First-principles data

1. Zn6SSe2Te3 in P3m1: MACE-MPA-0 (machine-learned potential) bulk modulus 48 GPa
2. ordered Ta0.5Nb0.5P in Pc, no. 7, neutral native Nb interstitial (Nb_i), supercell of 32 atoms: HSE06 calculated gap between filled and empty levels 0.000 eV
3. La3AlTl3Sn2 in Cm: optB88-vdW (remark: doubtful: it includes the strain energy of another functional's geometry) energy of mixing from La3Tl4Sn2 and La3Al4Sn2 in the C2/m structure 26.95 meV/atom
4. WRuCu2Al6 in Amm2, (010) surface, 4.3 Å film: r²SCAN+SOC work function 4.28 eV
5. AlPdZr2, (110) thin film, approx. thickness 11 Å, In instead of the outermost Al: TM work function 3.99 eV
6. Si8C7Ge in Pmm2, no. 25, neutral Si-site vacancy (V_Si) (site 3 of 6), pure-element reservoirs, 64-atom supercell: HSE06 (remark: doubtful: it includes the strain energy of another functional's geometry) formation energy 6.20 eV
7. SnSr4O6 in R-3c, no. 167, Sb atom occupying a Sn lattice site (Sb_Sn), 1 out of 4: MS-B86bl net spin moment of the cell 0.994 μB, largest spin moment on one atom 0.225 μB
8. Pb2MgF6 in Fmmm: HSE06 calculated band gap 6.14 eV
9. Ga2Al2P3As in Cmm2, neutral Al-on-As antisite, 32-atom cell: DSH (remark: doubtful: the k-mesh, or the interpolation on it, may be too coarse) calculated gap between filled and empty levels 0.000 eV
10. RuCoCu2 in P4/mmm: PET-OMat-S (machine-learned potential) (remark: without LO-TO splitting) highest zone-center phonon frequency 251 cm⁻¹
11. AlRu3Sc2(010) in Cmmm, no. 65, 6.6 Å thick film: r2SCAN surface energy 2.08 J/m²
12. In4PdPt2, (10-11) thin film, roughly 7 angstroms thick, using the ordered phase's crystallographic axes, outermost indium atoms replaced by gallium: PBEsol mean distance to the nearest neighbour 2.575 Å, height between the outermost atoms 4.568 Å, distance from a replaced site to the nearest atom of the rest of the film 2.524 Å
13. Sn3Ge3Se4Te2 in Cm, As substituting for Te (next to 4 Ge and 2 Sn), 1 in 6: LDA (remark: doubtful) substitution energy 0.50 eV
14. AlIn5As6 in Pm, no. 6, neutral native As interstitial (As_i), supercell of 24 atoms: r²SCAN+SOC calculated gap between filled and empty levels 0.000 eV
15. Fe8TaZrHf2 in P3m1, no. 156, neutral Fe on the Hf site (Fe_Hf) (next to 12 Fe, 3 Hf and 1 Zr), pure-element reservoirs, 36-atom supercell: PET-OMat-S (machine-learned potential) formation energy 1.06 eV
16. PdPt4Ti5 in P4/mmm, no. 123: vdW-DF2 (remark: doubtful: it includes the strain energy of another functional's geometry) formation energy -0.70 eV per atom
17. Sc3MgS in Pm-3m, no. 221, Fe atom occupying a Mg lattice site (Fe_Mg), 1 out of 8: HSE06 substitution energy 0.99 eV
18. CuThPO(100) in P4/nmm, no. 129, 3.9 Å thick film: BEEF-vdW (remark: doubtful: it includes the strain energy of another functional's geometry) surface energy 1.26 J/m²
19. Sn2GeSi in Ama2, (100) surface, 8.5 Å film, hydrogen-capped: HSE06 (remark: doubtful: it includes the strain energy of another functional's geometry) surface energy relative to the bulk and H2 molecules 0.156 J/m²
20. Ga12Mg in Im-3, no. 204: r2SCAN (remark: without LO-TO splitting) highest zone-center phonon frequency 253 cm⁻¹
21. BiFeLaBaO6 in Cm, no. 8, neutral O-site vacancy (V_O) (site 2 of 4), supercell of 30 atoms: r2SCAN mean outward shift of the defect site's first shell of neighbours -0.205 Å, largest shift of a host atom 0.553 Å
22. ZrSc5Sb6 in C2/m, no. 12, neutral Sc-site vacancy (V_Sc) (site 3 of 3), supercell of 48 atoms: BLYP density of states within about 0.4 eV of the Fermi level 0.273 states/eV per atom
23. ordered Hg0.5Zn0.5S(010) in Pmc2_1, no. 26, 13.8 Å thick film: PBEsol ionization potential 5.67 eV
24. PtTaS2Se2 in Cm, no. 8, nanosheet, thickness of 4 layers: r²SCAN+D3(BJ) cleavage energy 0.47 J/m²
25. Al8Ir2V(001) in Immm, no. 71, 16.6 Å thick film: HSE06 (remark: doubtful: it includes the strain energy of another functional's geometry) surface energy 2.22 J/m²
26. RuFeTe4 in P2/m, neutral Fe vacancy, 24-atom cell: r2SCAN calculated gap between filled and empty levels 0.000 eV
27. CuIr2Sc3 in P4/mmm, no. 123, neutral Sc on the Ir site (Sc_Ir), supercell of 24 atoms: HSE06 density of states within about 0.4 eV of the Fermi level 0.390 states/eV per atom
28. Mo3TaSe8 in Pmm2, no. 25, Cl atom occupying a Se lattice site (Cl_Se) (site 3 of 4), 1 out of 16: r²SCAN+D3(BJ) lattice constant a 3.337 Å, lattice constant b 12.72 Å, lattice constant c 5.782 Å, mean distance from the doped site to its 3 nearest neighbours 2.489 Å, change in volume per atom -1.726 %
29. Ta3Au in P4/mmm, (110) surface, 7.1 Å film: HSE06 density of states within about 0.2 eV of the Fermi level 0.636 states/eV per atom
30. Rh3Ir3Pu2B4 in P6/mmm, no. 191, neutral B-site vacancy (V_B) (next to 6 Ir), supercell of 24 atoms: v2-sregTM density of states within about 0.4 eV of the Fermi level 0.800 states/eV per atom, spin polarisation near the Fermi level 66.19 %, net spin moment of the cell 20.99 μB, largest spin moment on one atom 5.221 μB
31. BaCaIr2N2 in P-4m2, Sr substituting for Ca, 1 in 4: HSE06 substitution energy 0.32 eV
32. Sc2S3 in P-3m1, no. 164, nanosheet, thickness of 3 layers: HSE06+D3 calculated smallest direct gap 3.365 eV, hole mass (harmonic mean over directions) 1.077 m_e [experimental value: bulk Sc2S3 (Fddd): band gap 2.8 eV]